Simulation summary

r²SCAN predicts that Ti diffusion along the coincidence interface of Mo(001) with TiN(001) (lattices matched 8:9 by surface cells, in-plane rotation 45°, TiN lattice strained to fit by -0.7% and -0.7%) (remark: this method missed its lab check; an idealized interface) has an energy of substitutional Ti relative to the lowest-energy Ti configuration there of 0.00 eV, an E(Ti_Mo + V_Mo pair) − E(most stable Ti state there) of 0.57 eV and a ΔE of the Ti interstitial or interstitialcy vs. the most stable Ti configuration there of 2.01 eV. GGA-PBEsol gives Ti diffusion along the Σ17 (530)[001] symmetric tilt grain boundary in bcc Mo (remark: the same calculation in r2SCAN missed its lab check) an energy of substitutional Ti relative to the lowest-energy Ti configuration there of 0.00 eV, an E(Ti_Mo + V_Mo pair) − E(most stable Ti state there) of 1.28 eV and a ΔE of the Ti interstitial or interstitialcy vs. the most stable Ti configuration there of 1.50 eV. RPBE predicts that Ti diffusion along the coincidence interface of Cu(111) with bcc Ta(110) (matched at 14:10 surface cells, rotated by 10.2°, Ta strained by 3.1% and -2.7%) (remark: the same calculation in r2SCAN missed its lab check; an idealized interface) has an energy of substitutional Ti relative to the lowest-energy Ti configuration there of 0.00 eV and an E(Ti_Cu + V_Cu pair) − E(most stable Ti state there) of 0.52 eV.